{"compound": "Pd2CaSi(211) surface", "space_group": "#62", "method": "DFT-r2SCAN", "E_surf [J m-2]": 1.18}
{"compound": "SnZrO3(0001) surface", "space_group": "#148", "method": "r²SCAN+rVV10", "E_surf [J m-2]": 0.12}
{"compound": "ordered PbHf0.5Zr0.5O3(010) surface", "space_group": "#8", "method": "DFT-r2SCAN", "E_surf [J m-2]": 0.90}
{"compound": "HoPt4", "space_group": "Cmmm", "system": "(111) surface", "method": "DFT-r2SCAN", "E_surf [J m-2]": 1.90}
{"compound": "ZnTiHfN(130) surface", "space_group": "#63", "method": "DFT-r2SCAN", "E_surf [J m-2]": 2.04}
{"compound": "GaZnLuO4(11-20) surface", "space_group": "#160", "method": "DFT-r2SCAN", "E_surf [J m-2]": 1.17}
{"compound": "P2Se5", "space_group": "P21/c", "system": "(011) surface", "method": "r²SCAN+rVV10", "E_surf [J m-2]": 0.17}
{"compound": "Nd3N2(10-12) surface", "space_group": "#164", "method": "DFT-r2SCAN", "E_surf [J m-2]": 0.84}
{"compound": "ordered Hf0.125Zr0.875(10-11) surface", "space_group": "#187", "method": "DFT-r2SCAN", "E_surf [J m-2]": 1.87}
{"compound": "AlRb2H2F3(111) surface", "space_group": "#65", "method": "DFT-r2SCAN", "E_surf [J m-2]": 0.29}
{"compound": "As2TeSe2", "space_group": "R3m", "system": "(01-18) surface", "method": "DFT-r2SCAN", "E_surf [J m-2]": 0.15}
{"compound": "Sc8TiN6", "space_group": "R-3", "system": "(2-1-16) surface", "method": "DFT-r2SCAN", "E_surf [J m-2]": 1.35}
{"compound": "Cd6Mg5(010) surface", "space_group": "#65", "method": "DFT-r2SCAN", "E_surf [J m-2]": 0.68}
{"compound": "ZnSmPO(0001) surface", "space_group": "#166", "method": "DFT-r2SCAN", "E_surf [J m-2]": 0.52}
{"compound": "InAlP2", "space_group": "P-4m2", "system": "(112) surface", "method": "DFT-r2SCAN", "E_surf [J m-2]": 0.86}
{"compound": "ordered Sc0.5Ga0.5N(100) surface", "space_group": "#26", "method": "DFT-r2SCAN", "E_surf [J m-2]": 1.63}
{"compound": "Bi2GeTe4(0001) surface", "space_group": "#166", "method": "r²SCAN+D4", "E_surf [J m-2]": 0.12}
{"compound": "SnHgAg2TeS3(011) surface", "space_group": "#1", "method": "DFT-r2SCAN", "remark": "perhaps lowered by a distortion", "E_surf [J m-2]": 0.25}
{"compound": "WGeAs(110) surface", "space_group": "#12", "method": "DFT-PBEsol", "E_surf [J m-2]": 1.68}
{"compound": "tetragonal double perovskite barium yttrium tantalate(110) surface", "method": "DFT-r2SCAN", "E_surf [J m-2]": 1.13}
{"compound": "K2PtC2", "space_group": "P-3m1", "system": "(11-20) surface", "method": "DFT-r2SCAN", "E_surf [J m-2]": 0.41}
{"compound": "RuU2C2(112) surface", "space_group": "#139", "method": "DFT-r2SCAN", "E_surf [J m-2]": 1.80}
{"compound": "ZnF2", "space_group": "Pbcn", "system": "(111) surface", "method": "DFT-r2SCAN", "E_surf [J m-2]": 0.63}
{"compound": "InAu2Te3(101) surface", "space_group": "#9", "method": "r²SCAN+rVV10", "E_surf [J m-2]": 0.38}